DFT results

PET-OMat-S (machine-learned potential) gives the (0 0 1) facet of K2TiBr4I2 (C2/m, No. 12) (6.2 Å thick film) an E_surf of 0.0 J/m2.
PBEsol gives the (0 0 1) facet of TlPO3 (P21/c, No. 14) (18.1 Å thick film) an E_surf of 0.1 J/m2.
MACE-MPA-0 (machine-learned potential) predicts that the (110) surface of TiMoAl4 (Imma) (8.2 Å film) has an E_surf of 1.8 J/m2.
r2SCAN predicts that the (1 1 0) facet of La2RuPd (Fm-3m, No. 225) (5.0 Å thick film) has an E_surf of 0.7 J/m2.